Calculated properties

Calculations on an O atom (neighbours Ga at 1.91 Å (which has 5 O), Ga at 1.93 Å (4 O), Ga at 1.94 Å (3 O); 2.9 Å from the defect) at an O vacancy holding one H (charge 0; as H on metal; the missing O was bonded to 3 Ga; nearest metals Ga at 1.7 Å, Ga at 2.0 Å, Ga at 2.2 Å, Ga at 3.0 Å and Ga at 3.4 Å) in glassy Ga2O3 with HSE06 on r²SCAN geometries (remark: not checked against measurements; a learned potential made the glass; this form is never the stable one in HSE06) yield an isotropic component of the ¹⁷O hyperfine tensor of -104 MHz, a ¹⁷O HFC tensor principal value of least magnitude of -95.0 MHz, a principal ¹⁷O hyperfine coupling constant of intermediate magnitude of -95.0 MHz and a ¹⁷O hyperfine coupling A_zz (largest-magnitude principal value) of -121 MHz. With LAK on r²SCAN geometries, we obtain for an O atom (neighbours Zn at 2.02 Å (which has 4 O), In at 2.09 Å (6 O), Zn at 2.09 Å (5 O), In at 2.16 Å (5 O); 2.66 Å from the defect) at interstitial H (charge 0; as H on metal; nearest metals Zn at 1.7 Å, In at 2.1 Å, Zn at 3.0 Å, Zn at 3.3 Å and In at 3.4 Å) in amorphous In-Zn oxide (In:Zn = 2:1) (remark: a learned potential made the glass; the structure isn't a minimum in HSE06; this form is never the stable one in HSE06) an isotropic component of the ¹⁷O hyperfine tensor of -18.0 MHz, a ¹⁷O HFC tensor principal value of least magnitude of -5.3 MHz, a principal ¹⁷O hyperfine coupling constant of intermediate magnitude of -5.5 MHz and a ¹⁷O hyperfine coupling A_zz (largest-magnitude principal value) of -43.3 MHz. With LAK on r²SCAN geometries, we obtain for an O atom (neighbours Zn at 1.93 Å (which has 3 O), Zn at 1.94 Å (4 O), Zn at 2.04 Å (4 O), Zn at 2.10 Å (4 O); 2.91 Å from the defect) at an O vacancy (charge +1; the missing O was bonded to 4 Zn; nearest metals Zn at 1.5 Å, Zn at 2.0 Å, Zn at 2.0 Å, Zn at 2.9 Å and Zn at 3.5 Å) in amorphous oxide of Ga and Zn in the atomic ratio 1:5 (remark: not checked against measurements; a learned potential made the glass; this form is never the stable one in HSE06) an isotropic component of the ¹⁷O hyperfine tensor of -35.0 MHz, a ¹⁷O HFC tensor principal value of least magnitude of -25.3 MHz, a principal ¹⁷O hyperfine coupling constant of intermediate magnitude of -25.5 MHz and a ¹⁷O hyperfine coupling A_zz (largest-magnitude principal value) of -54.3 MHz. With r2SCAN meta-GGA, we obtain for an O atom (neighbours Ga at 1.86 Å (which has 4 O), Ga at 1.86 Å (3 O), Ga at 1.95 Å (5 O); 2.84 Å from the defect) at an O vacancy (charge +1; the missing O was bonded to 3 Ga; nearest metals Ga at 1.9 Å, Ga at 2.0 Å, Ga at 2.5 Å, In at 3.2 Å and Ga at 3.3 Å) in amorphous In-Ga oxide (In:Ga = 1:2) (remark: not checked against measurements; a learned potential made the glass; it may ionize in a larger cell; this form is never the stable one in HSE06) an isotropic component of the ¹⁷O hyperfine tensor of -61.8 MHz, a ¹⁷O HFC tensor principal value of least magnitude of -54.5 MHz, a principal ¹⁷O hyperfine coupling constant of intermediate magnitude of -54.6 MHz and a ¹⁷O hyperfine coupling A_zz (largest-magnitude principal value) of -76.2 MHz.